DFT results

formula, symmetry, case, method, remark, result
AlCr4Mn, F-43m, -, LDA, -, density of states within about 0.2 eV of the Fermi energy 0.922 states/eV per atom; DOS spin polarization near EF 28.96 %; largest local spin magnetic moment μ_spin 1.640 μ_B
AgSbSn, P3m1, -, vdW-DF-C09, doubtful: it relaxed to a cell whose proportions differ from the given one's by over 8%, density of states within about 0.2 eV of the Fermi energy 0.505 states/eV per atom; avg. Fermi velocity vF 9.032 10⁵ m/s
Ti2Sn, P63/mmc, +1.2% shear strain between [1-100] and [0001], r2SCAN, "doubtful: the average over energy may be far from the value at the Fermi level itself, and can even change the other way", density of states within about 0.2 eV of the Fermi energy 0.473 states/eV per atom
FeTi2, I4/mmm, "biaxial ε∥ = +0.5%, (110) plane", r2SCAN, -, density of states within about 0.2 eV of the Fermi energy 1.078 states/eV per atom; avg. Fermi velocity vF 2.609 10⁵ m/s; strain energy 0.316 meV/atom; average in-plane stress (σxx + σyy)/2 (tensile > 0) 1.117 GPa
S2Ta, R-3m, -, HSE12, -, density of states within about 0.2 eV of the Fermi energy 0.384 states/eV per atom
FeMnNi3, Cmcm, at 10 GPa, LDA, -, density of states within about 0.2 eV of the Fermi energy 0.986 states/eV per atom; DOS spin polarization near EF -43.26 %; largest local spin magnetic moment μ_spin 3.187 μ_B
Al4NiPt2, R-3m, -, vdW-DF3-opt2, -, density of states within about 0.2 eV of the Fermi energy 0.406 states/eV per atom
Hg4S4SnTe, R3m, -, rVV10, doubtful, density of states within about 0.2 eV of the Fermi energy 0.254 states/eV per atom
FePd2Rh, P4/mmm, at the lattice parameters of FeRhNi2, v2-sregTM, -, density of states within about 0.2 eV of the Fermi energy 0.789 states/eV per atom; avg. Fermi velocity vF 3.860 10⁵ m/s; DOS spin polarization near EF -4.75 %; largest local spin magnetic moment μ_spin 3.042 μ_B
GePbSi, P-3m1, "biaxial ε∥ = +2.4%, (0001) plane", HSEsol+SOC, -, density of states within about 0.2 eV of the Fermi energy 0.395 states/eV per atom
UAsSe, P4/nmm, -, PBEsol, -, density of states within about 0.2 eV of the Fermi energy 1.915 states/eV per atom; DOS spin polarization near EF 86.13 %; VRH shear modulus G 53.20 GPa; Young's modulus (Voigt–Reuss–Hill average) 135.1 GPa; elastic stiffness constant C11 158.9 GPa; elastic stiffness constant C12 111.5 GPa
Cr2Ta5, R-3m, -, EV93, -, density of states within about 0.2 eV of the Fermi energy 1.046 states/eV per atom
In4SSbTe3, Cm, -, HSE06, -, density of states within about 0.2 eV of the Fermi energy 0.213 states/eV per atom
HgPd2Sc3, P4/mmm, at the lattice parameters of Sc3Cu2Hg, BEEF-vdW, doubtful, density of states within about 0.2 eV of the Fermi energy 0.886 states/eV per atom
CLa5Se4, I4, -, r²SCAN+SOC, -, density of states within about 0.2 eV of the Fermi energy 0.490 states/eV per atom
ReS4Te2W2, P3m1, -, r²SCAN+D3(BJ), -, density of states within about 0.2 eV of the Fermi energy 0.245 states/eV per atom
Hf2MoPb, P4/mmm, -, OFR2, -, density of states within about 0.2 eV of the Fermi energy 0.450 states/eV per atom; avg. Fermi velocity vF 4.557 10⁵ m/s
Au2CaSi2Sr, P-3m1, -, LDA, -, density of states within about 0.2 eV of the Fermi energy 0.665 states/eV per atom
PdTi5, P4/mmm, -, LDA, -, density of states within about 0.2 eV of the Fermi energy 1.312 states/eV per atom
GaIn2P3, Immm, at the lattice parameters of In2GaAs3, MS-PBEl, -, density of states within about 0.2 eV of the Fermi energy 0.602 states/eV per atom
N2NbTi, P4/mmm, "biaxial ε∥ = -0.8%, (001) plane", LAK, -, density of states within about 0.2 eV of the Fermi energy 0.456 states/eV per atom; avg. Fermi velocity vF 7.931 10⁵ m/s
Hf3Pd2Al3, P-62m, -1% uniaxial strain along [1-100], r²SCAN+rVV10, -, density of states within about 0.2 eV of the Fermi energy 0.527 states/eV per atom
C5Ge4Si, Cm, under uniaxial strain of +1.5% in the [010] direction, revTPSS, doubtful, density of states within about 0.2 eV of the Fermi energy 0.096 states/eV per atom
AsAu5Ba2Sb2, P-4m2, -, HSE06, doubtful, density of states within about 0.2 eV of the Fermi energy 0.262 states/eV per atom